DFT results

| Formula | Space group | Functional | Result |
|---|---|---|---|
| Ag2GeS3 | Cc | r2SCAN | stiffness matrix element C46 -4.3 GPa |
| K3H5P4O14 | #15 | r2SCAN | stiffness matrix element C44 15.9 GPa; stiffness matrix element C55 25.3 GPa; stiffness matrix element C66 10.1 GPa; stiffness matrix element C15 11.7 GPa; stiffness matrix element C25 -6.6 GPa; stiffness matrix element C35 2.7 GPa |
| ZrF4·3H2O | #14 | r2SCAN+rVV10 | stiffness matrix element C46 -9.4 GPa |
| Nb3V3B4 | Amm2 | r2SCAN | stiffness matrix element C44 198 GPa; stiffness matrix element C55 206 GPa; stiffness matrix element C66 218 GPa |
| FeMn2CaSr3O10 | #107 | r2SCAN+U | stiffness matrix element C11 294 GPa; stiffness matrix element C12 75.7 GPa; stiffness matrix element C13 99.5 GPa; stiffness matrix element C33 259 GPa; stiffness matrix element C44 91.7 GPa; stiffness matrix element C66 109 GPa |
| PtNi3La2Ge4 | #115 | r2SCAN | stiffness matrix element C11 208 GPa; stiffness matrix element C12 58.4 GPa; stiffness matrix element C13 104 GPa; stiffness matrix element C33 176 GPa; stiffness matrix element C44 78.0 GPa; stiffness matrix element C66 32.7 GPa |
| Ga2Ta4C | #55 | r2SCAN | stiffness matrix element C44 111 GPa; stiffness matrix element C55 132 GPa; stiffness matrix element C66 149 GPa |
| C5H9NS2 | #2 | r2SCAN+rVV10 | stiffness matrix element C11 17.0 GPa; stiffness matrix element C12 8.6 GPa; stiffness matrix element C13 7.8 GPa; stiffness matrix element C22 22.6 GPa; stiffness matrix element C23 6.1 GPa; stiffness matrix element C33 19.8 GPa |